Simulation summary

When P on O's site in monoclinic HfO2 [P21/c] (on the O site with 3 Hf neighbours at a mean 2.08 Å, net spin 0 μB at charge +5 and 1 μB at charge +4, in a metastable form at charge +4) is calculated with HSE06 + one-dimensional multiphonon theory (remark: it has rearranged away from the named sites; one charge is never the lowest (negative U); other routes probably dominate; such values missed their lab check badly, and real capture can be far faster), the electron capture cross-section σ_n at 300 K via direct multiphonon emission, defect charge q = +5 before capture is 1.6e-18 cm², the electron capture cross-section σ_n at 150 K via direct multiphonon emission, defect charge q = +5 before capture is 1.5e-18 cm², the electron capture cross-section σ_n at 450 K via direct multiphonon emission, defect charge q = +5 before capture is 3.5e-18 cm², the electron trapping coefficient at 300 K via direct multiphonon emission, trap charge state +5 prior to capture is 1.5e-11 cm³/s and the local Arrhenius activation energy of the electron-capture cross-section σ_n at about 300 K, trap charge +5 before capture is 0.03 eV.

We ran HSE06 + one-dimensional multiphonon theory on an interstitial Fe atom in diamond cubic silicon (net spin 3 μB at charge +1 and 2 μB at charge 0) (remark: this level is far from its measurements; from an extrapolated curve; other routes probably dominate; such values missed their lab check badly, and real capture can be far faster) and found that its direct NMP hole capture cross section, 300 K, charge state 0 is 2e-23 cm², its direct NMP hole capture cross section, 450 K, charge state 0 is 7.6e-22 cm², its C_p (300 K, direct multiphonon capture, defect charge q = 0 before capture) is 3e-16 cm³/s and its activation energy of the hole capture cross section near 300 K for charge state 0 is 0.22 eV.

When Si-site W in 4H-silicon carbide (on the quasi-cubic site of Si, net spin 0 μB at charge +2 and 1 μB at charge +1) is calculated with r2SCAN + one-dimensional multiphonon theory with HSE06 coupling (remark: from an extrapolated curve; other routes probably dominate; such values missed their lab check badly, and real capture can be far faster), the electron capture cross-section σ_n at 300 K via direct multiphonon emission, defect charge q = +2 before capture is 8.5e-23 cm².